| Compound | Symmetry | Theory | Theoretical E_gap (HOMO-LUMO) [eV] |
|---|---|---|---|
| SnAl2CdO6 | P-3m1 | HSE03 | 0.081 |